Computed values

copper(132) surface (Fm-3m, no. 225), stepped surface with (111) terraces, unreconstructed | r²SCAN+rVV10 on rescaled PBEsol geometries (remark: not checked against measurements) | WF: 4.50 eV; vs lab value: Cu (Fm-3m): work function 4.6 eV (typical value)
scandium monosilicide(131) surface (Cmcm, no. 63), outer planes as cut: Si2/Sc/Sc/Si2 at depths of 0.0/0.4/1.7/2.1 Å, axes: 4.0 × 9.9 × 3.7 Å | RPBE//rev-vdW-DF2 (remark: not checked against measurements) | WF: 4.32 eV
bare ruthenium(0001), reaction Ru(dmbd)(CO)3 → Ru(dmbd)(CO)2* + CO* (Ru(dmbd)(CO)3 = tricarbonyl(2,3-dimethylbutadiene)ruthenium) at a full inhibitor layer of pyridine (bound by pyridine → pyridine*; 2.5 per nm²), less one molecule per cell,, surface cell area 1.57 nm² | optB88-vdW//r²SCAN+rVV10 (remark: not checked against measurements) | ΔE_r for forming the adsorbed products from the non-interacting reactants: -3.64 eV
α-cristobalite SiO2(101) with 4.9 single silanols per nm², band of the umbrella of CH3 bonded to O (mixed with the antisymmetric deformation of CH3 bonded to C; one mode per cell) at the reacting site after the step O-H* + Hf(MeCp)2Me(OMe) → O-Hf(MeCp)2(OMe)* + CH4, 1.6 nm² cell | r²SCAN+rVV10 (remark: not checked against measurements; the product may have lower forms) | infrared intensity per cell for polarization perpendicular to the surface: 0.3 km/mol
initially bare Si(100), with buckled dimers (p(2×2)), then modified (added HF: 5.1 per nm²), recoil ejection of SiF2 from the surface, kick along the outward normal to the group SiF2 as a whole, which has 2 Si-Si bonds to the surface and whose Si lies 1.37 Å below the highest atom, 1.18 nm² cell at 0 K | HSE06 on r²SCAN geometries (remark: the same calculation in r2SCAN missed its lab check on differences between elements' cohesive energies) | rigid separation energy of neutral SiF2 from the surface (no atoms relaxed): 3.52 eV
monoclinic ZrO2 (P21/c), Te on O's site, on the O site with 4 Zr neighbours at a mean 2.21 Å, net spin 0 μB at charge +6 and 1 μB at charge +5 | r²SCAN (remark: it has rearranged away from the named sites; one charge is never the lowest (negative U); an unsure charge correction; one vibration describes it poorly; such barriers missed their lab check, and real ones can be far lower) | classical activation energy for electron capture at charge +6, from the CC diagram: 0.95 eV | electron capture barrier from Marcus theory (initial charge state +6): 0.34 eV
InGaZnO4 (amorphous, quench rate = 270 K/ps), O atom (bonded to 2 Ga and 1 Zn at 1.84 to 1.94 Å), undefected host, quenched structure no. 6 | HSE06 on r²SCAN geometries (remark: such values missed their lab check; a learned potential made the glass) | nuclear quadrupole coupling constant C_Q of ¹⁷O: 5.72 MHz
step in which adsorbed WOCl4 and adsorbed Zn react to give adsorbed WOCl3 and adsorbed ZnCl on W(110) | harmonic transition-state theory on r²SCAN+rVV10//rev-vdW-DF2 (remark: the same calculation in rev-vdW-DF2 missed its lab check on barriers; only an estimate, as no saddle converged) | log10 k_fwd (s⁻¹ per site, unit coverages) at 200 °C: 11.9 | log10 k_fwd (s⁻¹ per site, unit coverages) at 300 °C: 12.0 | log10 k_fwd (s⁻¹ per site, unit coverages) at 400 °C: 12.2 | log10 k_b (s⁻¹ per site, unit coverages) at 300 °C: 5.6
non-crystalline In–Ga–Zn oxide with [In]:[Ga]:[Zn] = 1:2:1, O atom (bonded to 2 Ga and 1 Zn at 1.82 to 1.99 Å), undefected host, quenched structure no. 2 | r²SCAN with semicore states (remark: such values missed their lab check; a learned potential made the glass) | nuclear quadrupole coupling constant C_Q of ¹⁷O: 5.39 MHz
non-crystalline In–Ga–Zn oxide with [In]:[Ga]:[Zn] = 2:2:1, O atom (bonded to 2 In and 1 Ga; 3.47 Å from the defect) at interstitial H (charge -1; as H on metal; nearest metals In at 1.7 Å, In at 3.1 Å, In at 3.2 Å, Ga at 3.4 Å and Ga at 3.5 Å) | r²SCAN (remark: such values missed their lab check; a learned potential made the glass; usually not the lowest form at this charge; includes a lasting rearrangement of the glass) | nuclear quadrupole coupling constant C_Q of ¹⁷O: 5.24 MHz | asymmetry parameter η of the electric field gradient tensor: 0.67
clean GaAs(001)-c(4×4)α, reaction AsH3(g) → AsH2* + H* (dissociative adsorption; AsH2 goes to the Ga atom and H to the As atom) at the two atoms of one dimer (bare Ga and bare As), the dimer is the middle one of its block, 1.28 nm² cell | transition-state theory on r²SCAN+rVV10 (remark: this method missed its lab check on barriers) | log10 of the gas-surface reaction rate in s⁻¹ per free site at a reactant gas pressure of 1 Torr and 400 °C: -1.5 | log10 of the gas-surface reaction rate in s⁻¹ per free site at a reactant gas pressure of 1 Torr and 550 °C: -0.7 | log10 of the gas-surface reaction rate in s⁻¹ per free site at a reactant gas pressure of 1 Torr and 700 °C: -0.1 | log10 k_ads→TS (k in s⁻¹) at 400 °C: 4.4 | log10 k_ads→TS (k in s⁻¹) at 550 °C: 6.0 | log10 k_ads→TS (k in s⁻¹) at 700 °C: 7.0
HZO (Pc, no. 7), nitrogen-for-oxygen substitution, polar orthorhombic phase, Hf and Zr in alternate (001) planes, charge +3, at a 3-fold site of O, C1 symmetry, local vibrational mode: the highest of 2, mainly a stretch of O-N | r²SCAN (remark: its lab check passed, but had no case like this; the structure may be metastable in r2SCAN) | harmonic vibrational frequency: 937 1/cm | harmonic wavenumber after ¹⁴N → ¹⁵N isotopic substitution at the defect N atom: 918 1/cm | harmonic vibrational frequency with ¹⁸O substituted for ¹⁶O at an O site 1.44 Å from the defect N atom: 924 1/cm
amorphous SiOCN containing 11 atomic percent hydrogen (modeled as Si40O40N18C10H14), reaction Si-C + H2 → Si-H + H-C of one molecule with one Si-C bond, at one 1.83 Å bond picked as typical, with the attacked Si bonded to 1 O, 1 N and 2 C, and the leaving C to 4 Si at angles of 105°, 107° and 117° to the bond | r²SCAN+rVV10 (remark: this method missed its lab check on reaction energies; the glass is a bond-switching model) | product-state energy with the free molecule plus empty glass as the zero of energy (negative = more stable): 0.69 eV
amorphous In-Ga-Zn oxide (In:Ga:Zn = 2:1:1), Zn atom (neighbours O at 1.94, 2.01 and 2.03 Å; H at 1.67 Å; nearest metal In at 2.95 Å; 1.67 Å from the defect) at interstitial H (charge -1; as H on metal; nearest metals Zn at 1.7 Å, In at 2.0 Å, Ga at 2.7 Å, In at 3.2 Å and In at 3.3 Å) | LAK on r²SCAN geometries (remark: such values missed their lab check; a learned potential made the glass; usually not the lowest form at this charge; the sign means little, as η is near 1) | C_Q(⁶⁷Zn): -22.6 MHz | asymmetry parameter η of the electric field gradient tensor: 0.92
S-site F in free-standing 1T-ZrS2 single layer | r²SCAN+rVV10 (remark: depends on the cell's size; a lower bound, as the guest's own compounds aren't counted; not checked against measurements) | E_f (q = 0, Zr-rich, μ_F from F2 gas): -4.89 eV | E_f (q = 0, S-rich, μ_F from F2 gas): -2.29 eV
Mo(110), with half a layer of O in threefold hollows (2×1), Si atom (in F3Si; bonded to 3 F, and to O of the surface) of reacted SiF4 (split into F3Si (on O) and F (on Mo)), coverage 0.89 per nm² | RPBE ΔSCF on r²SCAN+rVV10 geometries (remark: its lab check passed, but had no case like this; other products may be lower) | Si 2p3/2 BE (vs. E_F, one-point calibration to experiment): 103.92 eV
amorphous Si3N4 with 4.3 NH2 and 4.3 NH per nm², reaction C4H7O2* + H2 → nPrCOOH + H* at a full inhibitor layer of butanoic acid (bound by nPrCOOH + NH2* → C4H7O2* + NH3; 4.3 per nm²), 1.16 nm² cell, gas at 10 Pa | transition-state theory on r²SCAN+rVV10 (remark: this method missed its lab check on layers' densities and losses; its edge-sharing tetrahedra may be unusually reactive; one patch of a glass that a learned potential made; the loss may only thin the layer; the slab has a lower form) | common logarithm of the net per-site reaction rate in s⁻¹ at 150 °C, competition from other reactions ignored: -19.7 | common logarithm of the net per-site reaction rate in s⁻¹ at 250 °C, competition from other reactions ignored: -15.5 | common logarithm of the net per-site reaction rate in s⁻¹ at 350 °C, competition from other reactions ignored: -12.7 | common logarithm of the net per-site reaction rate in s⁻¹ at 450 °C, competition from other reactions ignored: -10.6
polar orthorhombic (Pca21) HfO2, (001)-oriented film, -1% biaxial strain | r²SCAN+rVV10 | effective CN of Hf: 6.8 | mean bond distance of Hf to its bonded neighbours: 2.124 Å | effective CN of O: 3.4 | mean bond distance of O to its bonded neighbours: 2.122 Å
hexagonal Laves phase Ir2Mg, r²SCAN geometry | LAK | ballistic conductance per unit area across the (0001) plane: 0.611 ×10¹⁵ S/m² | ballistic conductance per unit area across the (10-10) plane: 0.661 ×10¹⁵ S/m² | ballistic conductance per unit area across the (11-20) plane: 0.667 ×10¹⁵ S/m² | ballistic conductance per unit area across the (10-11) plane: 0.693 ×10¹⁵ S/m²
Y-doped tetragonal (P42/nmc) Hf0.5Zr0.5O2 with Y on 6.25% of cation sites and compensating vacancies on 1.56% of O sites, in-plane cell vectors of the polar phase's (001) plane scaled by -3% biaxial strain, own orientation of lowest energy, one special quasi-random Hf15Zr15Y2O63 cell | HSE06 on r²SCAN+rVV10 geometries (remark: not checked against measurements) | highest occupied state relative to that of the polar Pca2_1 film (anion alignment): -0.04 eV | anion-aligned conduction band edge, with the polar Pca21 film's conduction band edge as zero: 0.73 eV
isolated neutral Ge–La atom pair, lowest state identified, atoms colliding head-on, vs. initial relative kinetic energy | scalar-relativistic Hartree-Fock (remark: not checked against measurements) | r_min at 1 eV: 2.203 Å | r_min at 3 eV: 2.033 Å | r_min at 10 eV: 1.776 Å | r_min at 30 eV: 1.503 Å | r_min at 100 eV: 1.188 Å | r_min at 300 eV: 0.915 Å
O vacancy with 2 added H atoms near the amorphous Al2O3/amorphous InGa3Zn2O8 interface, at a depth of 1.2 Å in amorphous Al2O3 from interface 1 | r²SCAN (remark: one site in one model; one charge is only metastable; includes a wider rearrangement of the stack; the same calculation in HSE06 missed its lab check) | trap energy E_T − E_V for the +2/+1 transition, with respect to the a-InGa3Zn2O8 valence band: 3.69 eV | trap energy E_T − E_V for the +2/0 transition, with respect to the a-InGa3Zn2O8 valence band: 2.74 eV
non-crystalline SiOₓ of composition x = 1.5 (Si44O66 cell), reaction Si-O + H2O → Si-OH + H-O of one molecule with one Si-O bond, at one 1.64 Å bond picked for a low transition state, with the attacked Si bonded to 3 O and 1 Si, and the leaving O to 2 Si at an angle of 141° to the bond, with the molecule beside it, before it reacts | r²SCAN+rVV10 (remark: the glass is a bond-switching model) | QTAIM charge of the attacked Si center: 2.18 e | partial charge (Bader) on the leaving O: -1.64 e | QTAIM charge of the molecule's O atom: -1.25 e | partial charge (Bader) on the transferred H: 0.61 e
the reaction SiH2* → SiH* + H* on Si-terminated TiSi(210) (axes b < c < a) | rev-vdW-DF2 (remark: this method missed its lab check) | intrinsic activation energy of the surface step, from the adsorbed reactant: 0.61 eV
isolated Cu(ads) at step B (triangular microfacet) of Ir(111) | transition-state theory on PBEsol with r²SCAN+rVV10's prefactor (remark: the same calculation in r2SCAN+rVV10 missed its lab check on barriers) | per-path rate constant for adatom hopping on the terrace at 25 °C: 3.2e+09 s⁻¹ | per-path rate constant for adatom hopping on the terrace at 100 °C: 1.2e+10 s⁻¹ | per-path rate constant for adatom hopping on the terrace at 250 °C: 5.3e+10 s⁻¹
gaseous NbF3Cl2, name: dichlorotrifluoroniobium | binary-encounter-Bethe (BEB) theory on Hartree-Fock orbitals with an ωB97M-V threshold (remark: not checked against measurements; Hartree-Fock's electronic state may differ from DFT's) | electron-impact total ionization cross section (TICS) at 15 eV: 0.490 Å² | electron-impact total ionization cross section (TICS) at 20 eV: 2.41 Å² | electron-impact total ionization cross section (TICS) at 30 eV: 6.19 Å² | electron-impact total ionization cross section (TICS) at 50 eV: 9.83 Å² | electron-impact total ionization cross section (TICS) at 70 eV: 11.1 Å² | electron-impact total ionization cross section (TICS) at 100 eV: 11.4 Å²
the gas-phase reaction Ag(hfac)(N2) → Ag(hfac) + N2, hfac: hexafluoroacetylacetonato | a collision-limit estimate on r²SCAN-D4//PBE0-D3(BJ) (remark: not checked against measurements) | upper limit of log10 k∞ (k∞ in s⁻¹) at 200 °C: 10.4 | upper limit of log10 k∞ (k∞ in s⁻¹) at 300 °C: 11.5 | upper limit of log10 k∞ (k∞ in s⁻¹) at 400 °C: 12.2
Sn at the coincidence interface of Al(111) with Al2-terminated α-Al2O3(0001), one solute atom per 0.83 nm², matched at 3:1 surface cells, rotated by 30°, Al2O3 strained by 2.8% and 2.8% | RPBE (remark: the same calculation in r2SCAN missed its lab check; an idealized interface, with no sites tried inside the Al2O3; the interface's composition is only metastable; the fracture surfaces are metastable; the host has moments that may be an artifact; the conductor would break within itself first) | ΔW_sep per solute atom (Rice-Wang), solute on the Al fracture surface, negative for embrittlement: -0.75 eV
a shorted capacitor of tetragonal (P4mm) PbTiO3 (001) between Ir-ended IrAl(001) electrodes, 17 cation planes thick, ending in PbO, CsCl-type IrAl strained to fit the film, abrupt single-domain model | RPBE on r²SCAN+rVV10 geometries (remark: the same calculation in r2SCAN+rVV10 missed its lab check; the electrode is strained by up to 8.3%; sensitive to the k-mesh; includes any change in the interface's bonding) | ΔΦ_B for electrons (P away from electrode − P toward electrode): 0.03 eV
fcc rhodium, diffusion of rhodium-site rhenium via rhodium vacancies, path: the lowest for long-range travel | RPBE (remark: a rival form or path lies close; the same calculation in PBEsol missed its lab check) | migration volume (positive if pressure raises the barrier): 3.1 Å^3 | biaxial strain sensitivity of the activation energy for migration, (111) plane, tension positive, signed minimum over orientations: -89 meV/% | strain derivative of the migration barrier for biaxial strain in the (111) plane (tensile positive), maximum over orientations: -47 meV/% | lower limit over orientations of the slope of hopping barrier versus tensile strain, uniaxial loading along [100]: -115 meV/% | maximum strain derivative of the migration barrier over orientations, uniaxial stress along [100] (tensile strain positive): 30 meV/%
a shorted capacitor of polar (Pca21) Hf0.5Zr0.5O2 (001) between Al(110) electrodes, 8 cation planes thick, ordered alloy, fcc Al strained to fit the film, abrupt single-domain model, polarization counted from cubic fluorite | LDA on r²SCAN+rVV10 geometries (remark: not checked against measurements; the electrode is strained by up to 6.9%; an electrode reconstructed) | internal electric field along the film normal (positive along the polarization): 1.8 MV/cm
CH3CH2CH3 adsorbed on C54-TiSi2(111) with Si termination | r²SCAN+rVV10//rev-vdW-DF2 (remark: the same calculation in rev-vdW-DF2 missed its lab check on binding energies) | free energy of adsorption with harmonic vibrational contributions at 200 °C and 10 Pa: 0.77 eV | free energy of adsorption with harmonic vibrational contributions at 300 °C and 10 Pa: 0.98 eV | free energy of adsorption with harmonic vibrational contributions at 400 °C and 10 Pa: 1.18 eV